Calculated properties

ordered BiSbSe0.5Te2.5 [P1], neutral antisite Bi on the Sb sublattice (next to 1 Se and 5 Te), 30-atom cell, from the pure elements by rev-vdW-DF2 → ΔE_f -0.2 eV
B1 magnesium monoxide(110), 10.5 Å film by MACE-MPA-0 (machine-learned potential) → surface formation energy 2.0 J/m2 [observed: MgO (Fm-3m): mean surface energy = 1 J/m² (298 K, in vacuum)]
ordered W0.75Mo0.25SeTe [Pmm2] by PBE+D3(BJ) → a-axis lattice constant 3.388 Å, lattice parameter b 13.37 Å, unit-cell parameter c 5.854 Å
NaAgSc2Se4 [P4/mmm] by MS2 (remark: doubtful: it includes the strain energy of another functional's geometry) → formation enthalpy -1.3 eV per atom
YScN2(110) [P4/mmm], 4.7 Å film by HSE06 → electron affinity 1.9 eV
TaTi3Si3Ge [Pmm2], Zr on the Ti site (site 2 of 3), under -1.2% of biaxial strain in the (001) plane (on the ordered crystal's own axes), 16.7% Zr by PBE → near-Fermi-level density of states (DOS, window half-width ≈ 0.4 eV) 0.560 states/eV per atom
Ta2CN [Pmma], H substituting for N, 1 in 8 by PBE (remark: doubtful: it includes the strain energy of another functional's geometry) → energy of substitution 3.4 eV
diamond cubic elemental silicon(110), 3.8 Å film, hydrogen-capped by PBEsol → z_max − z_min of the non-H nuclei in the slab 1.893 Å, minimum interatomic distance excluding H atoms 2.342 Å
BiSbTe3 [R3m], sheet, 1 layer by LDA → cleavage energy E_cl 0.3 J/m2
InGa5N6 [Pm], neutral antisite In on the Ga sublattice (site 3 of 5), 24-atom cell, from the pure elements by LDA (remark: doubtful: it includes the strain energy of another functional's geometry) → ΔE_f 1.1 eV
LaPd2Sb2(100) [P4/nmm], 4.7 Å film by r²SCAN+rVV10 → near-Fermi-level density of states (DOS, window half-width ≈ 0.2 eV) 0.528 states/eV per atom
ordered Sb2Se1.5Te0.75S0.75, sheet by LDA → hole effective mass (harmonic mean over directions) 0.555 m_0, enthalpy of mixing from the two-dimensional end members Sb4Se3Te3 and Sb4Se3S3 of the same structure type 7.898 meV atom⁻¹
In2GaP3 [I-4m2] by PBEsol → calculated smallest direct gap 0.764 eV
Sc2BC2 [I4/mmm], (110) surface, 9.4 Å film by PBE → surface formation energy 1.2 J/m2
WZ aluminium arsenide, neutral As self-interstitial, 48-atom cell by PBE → maximum atomic displacement in the host lattice 1.357 Å
Si4GeC3 [P-43m], N substituting for Ge, 25% N by PBE → near-Fermi-level density of states (DOS, window half-width ≈ 0.4 eV) 0.049 states/eV per atom
ordered Hg0.8Zn0.2S(11-20) [R3m], 6.2 Å film by HSE06+D4 → calculated band-gap energy 1.9 eV
pyrite-type zinc diselenide(110) [Pa-3], 9.0 Å film by PBE+D3(BJ) → ionization potential (IP) 5.2 eV
RuNiAl4(11-20) [R-3m], 4.0 Å film by PBEsol → near-Fermi-level density of states (DOS, window half-width ≈ 0.2 eV) 0.717 states/eV per atom
MoW2N3 [R32] by PBE → near-Fermi-level density of states (DOS, window half-width ≈ 0.4 eV) 0.551 states/eV per atom
YNbO4 (yttrium orthoniobate) [P21] by PBEsol → a-axis lattice constant 5.154 Å, lattice parameter b 5.167 Å, unit-cell parameter c 5.328 Å
MoVSe4 [P-6m2], Bi on the Mo site, 1 in 4 by r²SCAN+rVV10 → near-Fermi-level density of states (DOS, window half-width ≈ 0.4 eV) 0.410 states/eV per atom, DOS spin polarization near E_F 3.48 %, total spin moment m_s of the cell 5.452 Bohr magnetons, largest atomic spin magnetic moment 1.208 Bohr magnetons
ordered Cs0.25Rb0.75H [Pm-3m] by PBEsol → V/N 27 Å³ per atom
Ta2MoCo9(0001) [R-3m], 12.3 Å film by EAM (force field) → surface formation energy 2.2 J/m2